First-principles data

We ran r2SCAN + spin-orbit coupling on GaInZn2O5 in Cm and found that its magnitude of the valence-band spin splitting is 9 meV and its conduction-band spin splitting Δ_c is 0.00 meV.
We ran DFT-r2SCAN on AlZn2Hf2 in Cmmm and found that its CIE L* is 77, its CIELAB a* (+ red, − green) is 3, its b* is 0.00 and its colour coordinate C* (CIELAB) is 3.
We ran r2SCAN+rVV10 on AlAgCs2Sb2 in Ibam and found that its EFG V_zz (Cs) is 1.25 ×10²¹ V/m², its quadrupole asymmetry parameter for cesium is 0.95, its abs(C_Q) for Cs is 0.104 MHz, its maximum cesium nuclear quadrupole resonance (NQR) frequency is 0.020 MHz, its EFG V_zz (Ag) is 3.24 ×10²¹ V/m² and its quadrupole asymmetry parameter for silver is 0.00.
We ran r2SCAN+rVV10 shifted to the HSE06 gap on InCuI3Br in P1 and found that its long-wavelength refractive index is 2.15, its ε_inf is 4.62, its n at 589 nm is 2.30, its optical birefringence (λ → ∞) is 0.071, its birefringence Δn at 589 nm is 0.112 and its threshold energy for direct absorption of 1 per micrometer is 2.51 eV.
We ran DFT-r2SCAN on SrPdIn2 in Cmcm and found that its unscreened free-carrier plasma energy ħω_p is 4.42 eV, its lowest unscreened intraband plasma energy over electric-field directions is 3.86 eV, its lowest volume plasmon energy E_p is 10.92 eV, its Q_LSP (−ε′/ε″) at 633 nm is 0.12, its solar absorptance of an opaque sample is 40 % and its luminous transmittance of a 10 nm thick film is 28 %.
We ran DFT-r2SCAN on Al3Pt2RhZr3 in P-62m and found that its density of states at the Fermi level is 0.48 per eV per atom.
When Zr5HfC6 in C2/m is calculated with DFT-r2SCAN, the single-crystal elastic constant C11 is 463 GPa, the single-crystal elastic constant C12 is 115 GPa, the single-crystal elastic constant C13 is 120 GPa, the single-crystal elastic constant C22 is 464 GPa, the single-crystal elastic constant C23 is 121 GPa and the single-crystal elastic constant C33 is 458 GPa.
We ran DFT-r2SCAN on CaBe2Ge2-type Pt2SrAs2 and found that its interband contribution to ε_2 at 0.5 eV is 53, its interband contribution to ε_2 at 0.75 eV is 32, its interband contribution to ε_2 at 1 eV is 26, its interband contribution to ε_2 at 1.25 eV is 23, its interband contribution to ε_2 at 1.5 eV is 20 and its interband contribution to ε_2 at 2 eV is 9.9.